DFT results

Formula	Method	Remark	Terrace site-to-site jump frequency per path at 25 °C [s⁻¹]	Terrace site-to-site jump frequency per path at 100 °C [s⁻¹]	Terrace site-to-site jump frequency per path at 250 °C [s⁻¹]	Terrace site-to-site jump frequency per path at 400 °C [s⁻¹]
one Al adatom at the triangular-microfaceted B step of the Pt(111) surface	transition-state theory on RPBE with PBEsol's prefactor	the same calculation in r2SCAN+rVV10 missed its lab check on barriers	2.7e+08	1.9e+09	1.7e+10	6e+10